PBEsol at r²SCAN's lattice predicts that Sc on Hf's site next to Si on Hf's site in HfZrO4 [Pc] (polar orthorhombic phase, Hf and Zr in alternate (001) planes, charge -1, C1 symmetry) (remark: the structure may be metastable in r2SCAN) has an average distance between the defect Si atom and 4 neighboring O atoms of 1.698 angstrom.